Computed values

Within r2SCAN-L, cubic VZn7 (Fm-3m) is found to have a mean density of states in a window of roughly ±0.4 eV centred on EF of 0.406 states/eV per atom.
Within DFT (LDA), hexagonal Mo2Ru3Co3 (P-6m2) is found to have a mean density of states in a window of roughly ±0.4 eV centred on EF of 0.980 states/eV per atom.